First-principles data

Q: What does DFT-PBEsol give for Cu2BeBrCl3 [Cm] (-2.4% biaxial strain in the (010) plane, other dimensions held) (remark: without LO-TO splitting)?
A: The top optical phonon is 561 cm-1.

Task: estimate the DFT (r2SCAN) result for Cd3S2Te [P6_3mc] (remark: without LO-TO splitting).
Answer: top optical phonon 289 cm-1

Q: What does PET-MAD-S 1.6 (machine-learned potential) give for Mo3Ti3Ge2Si [P-62m] (+1% uniaxial strain along [0001]) (remark: without LO-TO splitting)?
A: The top optical phonon is 432 cm-1.

Q: What does DFT-PBEsol give for PdPtH6 [R-3] (+0.8% biaxial strain in the (10-10) plane) (remark: without LO-TO splitting)?
A: The top optical phonon is 1984 cm-1.

Q: What does DFT-PBEsol give for corundum-type V2O3 [R-3c] (remark: doubtful; without LO-TO splitting)?
A: The top optical phonon is 633 cm-1.

Q: What does DFT-PBEsol give for InPd2F8 [C2/m] (+1% uniaxial strain along [010]) (remark: without LO-TO splitting)?
A: The top optical phonon is 581 cm-1.

Task: estimate the DFT-PBEsol result for MnMo2Fe [F-43m] (remark: without LO-TO splitting).
Answer: top optical phonon 227 cm-1

Q: What does SevenNet-0 (machine-learned potential) give for ordered CsAgSe0.5Te0.5 [P4mm] (remark: without LO-TO splitting)?
A: The top optical phonon is 99 cm-1.